DFT results

| crystal | symmetry | case | theory | remark | result |
|---|---|---|---|---|---|
| rutile TiO2 | P42/mnm | Pd on Ti's site, charge -1, spin 1/2, about D2h symmetry, nucleus: O with 3 Ti at 1.94 to 1.96 Å, 4.56 Å from the atom with the most spin, mean of 2 alike | r2SCAN on HSE06 geometries | in a test radical the isotropic part was over 25% off the all-electron value | a_iso(¹⁷O) -2.97 MHz; axial component of the ¹⁷O hyperfine tensor, (A∥ − A_iso)/2 -1.08 MHz |
| monoclinic ZrO2 | - | Si_Zr–Ti_Zr center, charge +1, spin 1/2, about C1 symmetry, nucleus: O with 3 Zr at 2.03 to 2.21 Å, 2.79 Å from the atom with the most spin | DD-PBE0 on HSE06 geometries | a lower, rearranged state exists | a_iso(¹⁷O) -4.19 MHz; axial component of the ¹⁷O hyperfine tensor, (A∥ − A_iso)/2 -4.33 MHz; nuclear quadrupole coupling constant of ¹⁷O -0.53 MHz; integrated spin magnetization in the atom's Voronoi volume 0.025 electrons |
| sapphire (Al2O3) | - | Co_Al, charge -2, spin 1, about C3 symmetry, nucleus: O with 3 Al at 1.78 to 1.90 Å and 1 Co at 2.18 Å, 2.18 Å from the atom with the most spin, mean of 3 alike | DD-PBE0 on HSE06 geometries | - | a_iso(¹⁷O) -17.8 MHz; axial component of the ¹⁷O hyperfine tensor, (A∥ − A_iso)/2 -2.83 MHz; nuclear quadrupole coupling constant of ¹⁷O 2.68 MHz; integrated spin magnetization in the atom's Voronoi volume 0.023 electrons |
| monoclinic HfO2 | - | Nb_Hf–Sn_Hf center, charge 0, spin 1/2, about C1 symmetry, nucleus: O with 3 Hf at 2.14 to 2.25 Å and 1 Sn at 2.21 Å, 4.0 Å from the atom with the most spin | PBEsol on HSE06 geometries | - | a_iso(¹⁷O) -10.9 MHz; axial component of the ¹⁷O hyperfine tensor, (A∥ − A_iso)/2 -1.22 MHz; nuclear quadrupole coupling constant of ¹⁷O -1.96 MHz; integrated spin magnetization in the atom's Voronoi volume 0.011 electrons |
| ordered Hf0.5Zr0.5O2 | Pc | La_Hf–V_O center, polar orthorhombic phase, Hf and Zr in alternate (001) planes, charge +2, spin 1/2, on the O site with 2 Hf and 1 Zr at a mean 2.11 Å, about C1 symmetry, nucleus: O with 2 Hf at 2.14 to 2.20 Å, 1 Zr at 2.28 Å and 1 O at 2.33 Å, with the most spin | HSE06 | the defect's images may have set the spin's place | a_iso(¹⁷O) -54.4 MHz; axial component of the ¹⁷O hyperfine tensor, (A∥ − A_iso)/2 -100 MHz; nuclear quadrupole coupling constant of ¹⁷O -10.2 MHz; η_Q 0.05; integrated spin magnetization in the atom's Voronoi volume 0.637 electrons; spin-up minus spin-down s occupation in the atom's PAW sphere 0.011 electrons |
| hexagonal La2O3 | P-3m1 | Si on La's site next to interstitial O, charge +2, spin 1/2, about Cs symmetry, nucleus: O with 1 O at 1.32 Å and 2 La at 2.59 Å, part of the defect and with the most spin | PBEsol on HSE06 geometries | - | a_iso(¹⁷O) -21.2 MHz; axial component of the ¹⁷O hyperfine tensor, (A∥ − A_iso)/2 -81.5 MHz; nuclear quadrupole coupling constant of ¹⁷O 14.6 MHz; integrated spin magnetization in the atom's Voronoi volume 0.473 electrons |
| cubic Y2O3 | - | Al_Y–H_i center, charge 0, spin 1/2, on the Y site with 6 O at a mean 2.28 Å, about C1 symmetry, nucleus: O with 1 H at 1.90 Å and 3 Y at 2.19 to 2.21 Å, 1.9 Å from the atom with the most spin | r2SCAN on HSE06 geometries | this charge is never the stable one; in a test radical the isotropic part was over 25% off the all-electron value | a_iso(¹⁷O) -78.5 MHz; axial component of the ¹⁷O hyperfine tensor, (A∥ − A_iso)/2 -42.0 MHz |
| monoclinic Ga2O3 | - | Be_Ga–V_O center, charge 0, spin 1/2, on the Ga site with 4 O at a mean 1.84 Å and the O site with 3 Ga at a mean 1.91 Å, about Cs symmetry, nucleus: O with 3 Ga at 1.83 to 1.93 Å, 1.93 Å from the atom with the most spin, mean of 2 alike | PBEsol on HSE06 geometries | this charge is never the stable one | a_iso(¹⁷O) -55.7 MHz; axial component of the ¹⁷O hyperfine tensor, (A∥ − A_iso)/2 -2.74 MHz; nuclear quadrupole coupling constant of ¹⁷O 6.81 MHz; integrated spin magnetization in the atom's Voronoi volume 0.030 electrons |
| hafnon (HfSiO4) | - | Al_Si–La_Hf center, charge -1, spin 1/2, about C1 symmetry, nucleus: O with 1 Al at 1.75 Å and 2 Hf at 2.05 to 2.80 Å, with the most spin | DD-PBE0 on HSE06 geometries | - | a_iso(¹⁷O) -42.9 MHz; axial component of the ¹⁷O hyperfine tensor, (A∥ − A_iso)/2 -114 MHz; nuclear quadrupole coupling constant of ¹⁷O -13.5 MHz; integrated spin magnetization in the atom's Voronoi volume 0.728 electrons |
| rutile SnO2 | - | Sb_Sn–Zn_Sn center, charge 0, spin 1/2, about Cs symmetry, nucleus: O with 2 Sn at 2.13 to 2.16 Å and 1 Zn at 2.27 Å, with the most spin | PBEsol on HSE06 geometries | - | a_iso(¹⁷O) -19.3 MHz; axial component of the ¹⁷O hyperfine tensor, (A∥ − A_iso)/2 -74.6 MHz; nuclear quadrupole coupling constant of ¹⁷O -4.77 MHz; integrated spin magnetization in the atom's Voronoi volume 0.525 electrons |
| ZnO | - | Ag_Zn–In_Zn center, charge +1, spin 1/2, about C1 symmetry, nucleus: O with 3 Zn at 1.94 to 1.99 Å and 1 Ag at 2.06 Å, 2.06 Å from the atom with the most spin | PBEsol on HSE06 geometries | - | a_iso(¹⁷O) -9.73 MHz; axial component of the ¹⁷O hyperfine tensor, (A∥ − A_iso)/2 -21.4 MHz; nuclear quadrupole coupling constant of ¹⁷O -1.66 MHz; integrated spin magnetization in the atom's Voronoi volume 0.134 electrons |
| α-quartz SiO2 | P3221 | Hf_Si–N_O center, charge +1, spin 1, about C1 symmetry, nucleus: O with 1 Si at 1.62 Å and 1 Hf at 1.91 Å, 2.73 Å from the atom with the most spin | DD-PBE0 on HSE06 geometries | - | a_iso(¹⁷O) -6.38 MHz; axial component of the ¹⁷O hyperfine tensor, (A∥ − A_iso)/2 -2.86 MHz; nuclear quadrupole coupling constant of ¹⁷O -2.72 MHz; integrated spin magnetization in the atom's Voronoi volume 0.031 electrons |
| c-In2O3 | - | N_i, charge +2, spin 1/2, about C1 symmetry, nucleus: O with 1 N at 1.34 Å and 2 In at 2.21 to 2.27 Å, 1.34 Å from the atom with the most spin | DD-PBE0 on HSE06 geometries | - | a_iso(¹⁷O) -14.2 MHz; axial component of the ¹⁷O hyperfine tensor, (A∥ − A_iso)/2 -26.6 MHz; nuclear quadrupole coupling constant of ¹⁷O -10.9 MHz; integrated spin magnetization in the atom's Voronoi volume 0.141 electrons |
| rutile GeO2 | P42/mnm | Al_Ge–Ga_Ge center, charge 0, spin 1, about Cs symmetry, nucleus: O with 1 Ge at 1.95 Å, 1 Al at 2.00 Å and 1 Ga at 2.06 Å, with the most spin | DD-PBE0 on HSE06 geometries | - | a_iso(¹⁷O) -26.9 MHz; axial component of the ¹⁷O hyperfine tensor, (A∥ − A_iso)/2 -64.4 MHz; nuclear quadrupole coupling constant of ¹⁷O -12.6 MHz; integrated spin magnetization in the atom's Voronoi volume 0.849 electrons |
| InGaZnO4 | P2/m | N_O–V_In center, Ga and Zn ordered in rows, charge -1, spin 1/2, on the In site with 6 O at a mean 2.19 Å and the O site with 1 Ga and 3 In at a mean 2.15 Å, about C1 symmetry, nucleus: O with 1 N at 1.35 Å, 1 Zn at 2.10 Å and 1 In at 2.31 Å, part of the defect, 1.35 Å from the atom with the most spin | DD-PBE0 on HSE06 geometries | this charge is never the stable one | a_iso(¹⁷O) -32.5 MHz; axial component of the ¹⁷O hyperfine tensor, (A∥ − A_iso)/2 -45.5 MHz; nuclear quadrupole coupling constant of ¹⁷O -11.5 MHz; integrated spin magnetization in the atom's Voronoi volume 0.254 electrons |